Calculated properties

We ran PW91 on the (11-20) surface of Zn2MgS2Se (space group P3m1) (5.9-Å-thick slab) and found that its theoretical E_gap is 2.74 eV.